Simulation summary

Formula; Symmetry; Case; Theory; Remark; Vertical photoionization energy for electron emission from charge state -1 [eV]
monoclinic HfO2; P21/c; S on O's site next to a vacancy of O, on the O site with 3 Hf neighbours at a mean 2.08 Å and the O site with 3 Hf neighbours at a mean 2.08 Å, net spin 0 μB at charge 0 and 1 μB at charge -1, in a metastable form at charge 0; DD-r2SCAN; "one charge is never the lowest (negative U); such values missed their lab check"; 1.69